Simulation summary

crystal  symmetry  system  functional  calculated band gap [eV]  lab value
Bi2S3  R-3m  sheet, 2 layers  r2SCAN+rVV10  1.10  bulk Bi2S3 (orthorhombic, Pnma): band gap 1.3 eV
zirconium dioxide (100)  #137  5.4 Å thick film  HSE06@PBE  4.50  bulk ZrO2 (tetragonal, P42/nmc): band gap 5.8 eV